r2SCAN meta-GGA gives Cl on O's site in amorphous InGaZnO4 (charge +1, as a chloride ion, with Cl bonded to Zn at 2.29 Å, Zn at 2.59 Å, Zn at 2.59 Å) (remark: a learned potential made the glass) a harmonic wavenumber of the highest localised defect vibration (host immobilised) of 297 cm⁻¹ and a net charge on that Cl (Bader partitioning) of -0.68 e.